DFT results

[HSE06] RbBeAsO4 [Pna2_1]: computed band gap = 6.02 eV
[HSE06] RbLuZnS3 [Cmcm]: computed band gap = 3.69 eV